Calculated properties

SevenNet-l3i5 (machine-learned potential) predicts that Co8MoWTi2 (space group P3m1, No. 156) has a shear modulus (Hill average) of 75.90 GPa, a Young's modulus (Hill average) of 207.2 GPa, an elastic constant C11 of 400.4 GPa, an elastic constant C12 of 215.6 GPa, an elastic constant C13 of 184.8 GPa and an elastic constant C33 of 347.6 GPa.